Simulation summary

According to scalar-relativistic LDA, a free pair of neutral iridium atoms (lowest state found, impact parameter b = 0, vs. Ecm) (remark: not checked against measurements; lacks spin-orbit coupling, which matters here) has a distance of closest approach (at 1 eV) of 1.706 Å, a distance of closest approach (at 3 eV) of 1.667 Å, a distance of closest approach (at 10 eV) of 1.569 Å, a distance of closest approach (at 30 eV) of 1.424 Å, a distance of closest approach (at 100 eV) of 1.215 Å and a distance of closest approach (at 300 eV) of 1.002 Å.